Computed values

Calculations on C on Si's site next to C on Si's site in α-quartz SiO2 (P3221) (charge +1, spin 1/2, about C1 symmetry, nucleus: C with 3 O at 1.27 to 1.28 Å, part of the defect, 3.99 Å from the atom with the most spin) with PBEsol on HSE06 geometries yield a ¹³C isotropic hyperfine parameter a_iso of 0.00 MHz, a b(¹³C) (where A∥ = a + 2b) of 0.27 MHz and a Voronoi spin population of the atom of 0.000 electrons. With r²SCAN, we obtain for the 96 O atoms in amorphous InGaZnO4 (cooled at 3 K/ps) (defect-free, quenched sample 7) (remark: not checked against measurements; a learned potential made the glass) a width (standard deviation) of the distribution of initial-state 1s shifts over oxygen atoms of 0.35 eV, a lowest O 1s binding energy relative to the mean over O atoms (initial state) of -1.10 eV and a maximum initial-state O 1s binding-energy shift relative to the mean over these atoms of 0.86 eV.